Computed values

| Formula | Symmetry | Functional | Elongation ratio of the Wulff shape | Flatness of the Wulff polyhedron | Proportion of the equilibrium particle surface occupied by the dominant facet type [%] | Average surface energy of the equilibrium crystal shape [J/m2] | E$_{form}$ (5 nm NP) [eV atom⁻¹] | Sphericity of the Wulff shape |
|---|---|---|---|---|---|---|---|---|
| Hf$_3$Ge$_2$ (hafnium germanide) | P4/mbm, No. 127 | r²SCAN | 1.01 | 1 | 56 | 1.93 | -0.476 | 0.96 |
| LiHf$_3$S$_6$ (lithium hafnium sulfide) | P$\bar{3}$m1, No. 164 | rev-vdW-DF2 | 1 | 4.3 | 66 | 0.38 | -1.545 | 0.66 |